DFT results

With r2SCAN, we obtain for CGaTi3 [Pm-3m] (remark: without LO-TO splitting) a highest Γ-point phonon frequency of 704 cm⁻¹.